Calculated properties

[DFT (PBEsol)] InLiO (space group P4/mmm, no. 123), +4.5% equibiaxial strain in (110), other strain components zero: ⟨dNN⟩ = 2.183 Å, d_min(In–first shell) = 2.331 Å, longest In bond length in the first coordination shell = 2.331 Å
[DFT (PBEsol)] InSbSeTe2, free-standing 2D crystal, same cell size and shape as BiSbSeTe2: ⟨dNN⟩ = 2.896 Å, distance between the outermost atomic planes = 6.821 Å, mean distance between the indium site and the 6 closest atoms = 2.918 Å